DFT results

the Mo-for-Ni substitution at the coincidence-type interphase boundary between (110)-oriented NiAl and (0001)-oriented Ru (0.93 nm² of interface per solute atom, supercell with 8:15 surface cells, rotation angle 30°, in-plane strains in Ru of -0.2% and -2.2%) was studied in DFT-r2SCAN (remark: not checked against measurements; an idealized interface, with no sites tried inside the Ru), where its impurity segregation energy at the most favourable site with respect to a substitutional lattice site in bulk NiAl (negative = exothermic) equals -0.71 eV.